DFT results

Compound, Symmetry, Case, Method, Result
CuSnO2, -, sheet, DFT-PBE, work function 5.2 eV
BaSrBi, I4/mmm, +2% biaxial strain in the (001) plane, DFT-PBEsol, ΔE vs. the undeformed cell 3.081 meV/atom; average in-plane stress (tensile positive) 0.598 GPa